ZnO (wurtzite), Na content 16.7% and In content 16.7% of cation sites, cell and ions relaxed to zero stress, single Zn32Na8In8O48 SQS cell by r²SCAN+rVV10 (remark: not checked against measurements; the gap is narrow, which makes responses unsure) -> static dielectric constant perpendicular to c at fixed strain 10.10, static relative permittivity ε_r along c at constant strain 11.10
wurtzite GaN with P on 8.33% of the anion sites, stress-free, Ga48P4N44 cell by r²SCAN+rVV10 (remark: not checked against measurements) -> static dielectric constant perpendicular to c at fixed strain 10.15, static relative permittivity ε_r along c at constant strain 11.40